Computed values

crystal & space group & case & method & remark & result \\
\hline
atomic F adsorbed on a free monolayer of MoS2, with one top S in 16 missing & - & coverage 0.72 per nm² & RPBE-D3//r²SCAN+rVV10 & not checked against measurements & adsorption energy (negative if bound) -3.99 eV; adsorption energy (against half a free F2 molecule) -3.01 eV \\
SiCl$_{2}$F$_{2}$* dissociation into SiCl$_{2}$F* and F* on the Si-terminated C49-TiSi$_{2}$(021) surface (a < c < b) & - & - & optB88-vdW//rev-vdW-DF2 & not checked against measurements & reaction energy (each species adsorbed separately) -0.50 eV \\
Al & Fm-3m & exchange of a solute Mn atom with a neighboring Al vacancy, hop length 2.83 Å, hop vector (0, 0.5, 0.5) in units of the lattice vectors a, b, c & RPBE + a wind-force scattering model & the same calculation in r2SCAN missed its lab check; the functionals differ widely & electron-wind coefficient K, the wind's effective charge times the resistivity (negative if pushed along the electron flow) (current along the jump) -302 μΩ cm \\
the gas-phase dissociation RuCl2(CO)2 → RuCl2(CO) + CO & - & - & r²SCAN-D4//ωB97X-D3(BJ) & not checked against measurements & bond dissociation energy at 0 K 1.89 eV \\
the reactant complex of the gas-phase oxidative addition Rh(C2H4)Cp + HI → RhH(C2H4)CpI & - & singlet & ωB97M-V//ωB97X-D3(BJ) & not checked against measurements & enthalpy at 298 K relative to the separated reactants -70.9 kJ/mol \\
silicon (100) surface, 2×1 dimer reconstruction, with one hydrogen atom on each dimer atom & - & reaction Si-H* + HfCp2Me2 → Si-Me* + HfH(C5H5)2Me (HfCp2Me2 = bis(cyclopentadienyl)dimethylhafnium), at a gas pressure of 10 Pa, in a 1.18 nm² simulation cell & transition-state theory on ωB97M-V//r²SCAN+rVV10 & r2SCAN+rVV10 missed its lab check on sticking probabilities; with estimated vibrations & log10 of the rate constant of the reaction from the adsorbed state in s⁻¹ (250 °C) -1.1 \\
fourth transition state in the aqueous cleavage of the Ge-O bond of GeF3-OGe(OH)3 (a cluster model of GeO2) by HF & - & 3 further explicit waters, etchant at 1 mol/L, associative path; at this point: H transfer & B3LYP-D4/C-PCM & - & Ge-O distance (bond to the leaving group) 2.042 Å; magnitude of the imaginary frequency 350 cm-1 \\
gas-phase reaction ZnI2 + H2O → ZnI(OH) + HI & - & - & transition-state theory on ωB97M-V & not checked against measurements; the saddle lies below the separated products; the barrier from the reactants' complex may be much higher & log10 of the rate per molecule in s⁻¹ under 100 Pa of the co-reactant (200 °C) -5.9; log10 of the rate per molecule in s⁻¹ under 100 Pa of the co-reactant (300 °C) -4.1; log10 of the rate per molecule in s⁻¹ under 100 Pa of the co-reactant (400 °C) -2.8 \\
the gas-phase reaction HfCl3(OEt) → HfCl3 + OEt & - & - & PBE0-D3(BJ) & not checked against measurements & bond dissociation enthalpy at 298 K 493.2 kJ/mol; reaction entropy at 298 K and 1 bar 175 J/(mol K) \\
gaseous TiF3(NH3) & - & name: amminetrifluorotitanium & ωB97X-D3(BJ) & - & Hirshfeld charge on the Ti atom 0.61 e; least positive Hirshfeld charge on one F atom -0.34 e; most positive Hirshfeld charge on one F atom -0.30 e; Hirshfeld charge on the ammine ligand 0.33 e; Hirshfeld spin population on the Ti atom 0.91; lowest Hirshfeld spin population on one F atom 0.01 \\
amorphous SiO$_{2}$ with 4.1 Si-CH$_{3}$ groups/nm² & - & F atom (in a molecule with no bond to the surface; bonded to C; one of 3 alike) of intact adsorbed CF3COOH, 0.69 nm⁻² coverage & r²SCAN+rVV10 & one small patch, and a learned potential made the glass & bond length F-C 1.33 Å; height above the adsorbate-free surface's top heavy atom -0.9 Å \\
Pca2₁ ZrO$_{2}$ & - & epitaxially strained to the (111) plane of the polar phase at +3% biaxial strain, in its own lowest-energy orientation & r²SCAN+rVV10 & not checked against measurements & shortest edge of the pseudocubic cell 5.125 Å; middle edge of the pseudocubic cell 5.130 Å; longest edge of the pseudocubic cell 5.344 Å \\
clean TiN(100) & - & full inhibitor layer of acetic acid (bound by AcOH → C2H3O2* + ½ H2), 1.78 nm² supercell, coverage of 5.6 molecules/nm² & rev-vdW-DF2//r²SCAN+rVV10 & r2SCAN+rVV10 missed its lab check on layers' densities and losses & mean reaction energy per molecule -2.25 eV; reaction energy of putting back the most weakly held molecule -2.24 eV \\
InGaZnO$_{4}$ with an amorphous structure & - & O atom (bonded to 2 In and 1 Ga; 2.88 Å from the defect) at an O vacancy (charge 0; the missing O was bonded to 3 In; nearest metals In at 1.7 Å, In at 1.8 Å, In at 2.1 Å, Zn at 3.1 Å and In at 3.2 Å) & HSE06 on r²SCAN geometries & such values missed their lab check; a learned potential made the glass & quadrupole coupling C_Q of ¹⁷O 5.71 MHz \\
pristine Ru(0001) & - & reaction RuCpEt(CO)2 → Ru(C5H5)Et(CO)* + CO* (RuCpEt(CO)2 = dicarbonyl(cyclopentadienyl)(ethyl)ruthenium), slab cell with a surface area of 1.01 nm² & optB88-vdW//r²SCAN+rVV10 & not checked against measurements & reaction energy (from the separated reactants to the adsorbed products, with the surface annealed) -3.24 eV \\
TiC(001)/P4mm-BaTiO$_{3}$(001)/TiC(001) capacitor under short-circuit boundary conditions & - & 17 cation planes thick, ending in TiO2, rock-salt TiC strained to fit the film, abrupt single-domain model & TASK on r²SCAN+rVV10 geometries & the same calculation in r2SCAN+rVV10 missed its lab check; the electrode is strained by up to 8.2%; carriers spilled into the film in r2SCAN+rVV10, so barriers and fields reflect a pinned band edge, not the interface; includes any change in the interface's bonding & change in the electron barrier on polarization switching (pointing away from the electrode minus toward it) 0.90 eV \\
W adatom at a close-packed step edge on W(110) & - & - & transition-state theory on RPBE with r²SCAN+rVV10's prefactor & the same calculation in r2SCAN+rVV10 missed its lab check on barriers & rate per path of hopping on the terrace (25 °C) 0.00022 s⁻¹; rate per path of hopping on the terrace (100 °C) 0.33 s⁻¹; rate per path of hopping on the terrace (250 °C) 1400 s⁻¹; rate per path of hopping on the terrace (400 °C) 150000 s⁻¹ \\
C-type Y$_{2}$O$_{3}$ & - & O vacancy, overall spin moment 1 μB when the defect charge is +1, 0 μB when it is 0 & HSE06 hybrid DFT & the host also self-traps holes; such energies were too low in their lab check & vertical emission energy if radiative (hole capture at charge 0) 3.40 eV; vertical photoionization energy (hole release from charge +1) 4.94 eV \\
one V atom on free-standing pristine monolayer 1H-WS2 & - & - & r²SCAN+rVV10 & this method missed its lab check; a lower state that displaces an atom of the sheet isn't counted & binding energy (at its deepest site, against the free atom, positive if bound) 1.94 eV; energy relative to bulk V (at its deepest site) 2.97 eV \\
a-Si$_{3}$N$_{4}$ surface bearing 4.3 NH$_{2}$ groups and 4.3 NH groups per nm² & - & reaction [C2H3O2]* + Ti(NMe2)4 → NMe2* + [C2H3O2]Ti(NMe2)3 (Ti(NMe2)4 = tetrakis(dimethylamido)titanium) at a full inhibitor layer of acetic acid (bound by AcOH + NH2* → C2H3O2* + NH3; 4.3 per nm²), at a gas pressure of 10 Pa, in a 1.16 nm² simulation cell & transition-state theory on HSE06-D3(BJ)//r²SCAN+rVV10 & not checked against measurements; its edge-sharing tetrahedra may be unusually reactive; one patch of a glass that a learned potential made; the slab has a lower form; with estimated vibrations & log10 of the rate constant of the reaction from the adsorbed state in s⁻¹ (250 °C) -19.0 \\
LuCuSb$_{2}$ & P4/nmm & r2SCAN-relaxed structure & HSE06 + Boltzmann transport with a constant mean free path & not checked against measurements & transverse orbital magnetoresistance Δρ/ρ (averaged over three axes, with field times mean free path at 100 T nm) 2.6 %; transverse orbital magnetoresistance Δρ/ρ (averaged over three axes, with field times mean free path at 1000 T nm) 60 %; longitudinal orbital magnetoresistance Δρ/ρ (averaged over three axes, with field times mean free path at 100 T nm) 1.7 %; longitudinal orbital magnetoresistance Δρ/ρ (averaged over three axes, with field times mean free path at 1000 T nm) 30 % \\
a-InGaO (In:Ga = 1:5) & - & O atom (bonded to 2 In and 2 Ga; 2.55 Å from the defect) at an O vacancy holding one H (charge +1; as H on metal; the missing O was bonded to 1 In and 3 Ga; nearest metals Ga at 2.0 Å, In at 2.3 Å, Ga at 2.4 Å, Ga at 2.9 Å and In at 3.6 Å) & r2SCAN meta-GGA & not checked against measurements; a learned potential made the glass; without the cell's charged background, about 0.2 eV higher per unit of positive charge; with the core hole its sign may differ & initial-state O 1s binding-energy shift (relative to its element's mean in the defect-free film) 0.40 eV; initial-state O 1s binding-energy shift (relative to the same atom without the defect) 0.10 eV \\
Cl-atom loss on electron ionization of gaseous Nb(SiH$_{3}$)Cl$_{4}$ (products: Nb(SiH$_{3}$)Cl$_{3}$⁺ + Cl + 2 e⁻) & - & - & r²SCAN-D4//ωB97X-D3(BJ) & not checked against measurements & thermochemical threshold energy at 0 K 11.02 eV \\
the Al vacancy on Al-terminated D019 Al3Y(10-11) & - & ideal cut, lowest-energy termination & r2SCAN meta-GGA & this method missed its lab check on pure metals' adatoms; uses lower magnetic states in which it wasn't relaxed; this ideal face wouldn't be stable in equilibrium & migration barrier (along [010]) 1.55 eV; activation energy of diffusion, formation plus migration (along [010], stoichiometric crystal at 300 °C) 1.80 eV; migration barrier (across [010]) 1.79 eV; activation energy of diffusion, formation plus migration (across [010], stoichiometric crystal at 300 °C) 2.04 eV \\